Computed values

Q: What does HSE12s give for CaZn4Si3 (P4/mmm)?
A: The K0 is 73 GPa.

Task: estimate the DFT (PBEsol) result for Au6Ag2In (C2/m) (remark: doubtful).
Answer: N(E) within ~0.2 eV of EF 0.250 states/eV per atom